| Formula | Symmetry | Method | Result |
|---|---|---|---|
| MgBe2Se3 | Cmc21 | DFT-r2SCAN | heat of formation -1.08 eV/atom |
| K2CdO2 | Pbcn, no. 60 | DFT-r2SCAN | density 3.88 g cm⁻³; ΔE vs. competing phases -22 meV atom⁻¹; energy of cohesion 2.99 eV/atom |